First-principles data

| Crystal | Symmetry | Method | Remark | Bulk modulus B [GPa] |
|---|---|---|---|---|
| tetragonal Co3Mn4Ni | I4/mmm | rVV10 | - | 183 |
| monoclinic Co2FePt3 | Cm | MACE-MPA-0 (machine-learned potential) | doubtful | 212 |